First-principles data

An O atom (bonded to 2 In and 1 Zn at 1.92 to 2.06 Å) in low-density amorphous InGaZnO₄ (4.75 g/cm³) (undefected host, quenched structure no. 1) was studied in r²SCAN with semicore states (remark: such values missed their lab check; a learned potential made the glass), where its C_Q (e²qQ/h) of ¹⁷O equals 4.92 MHz.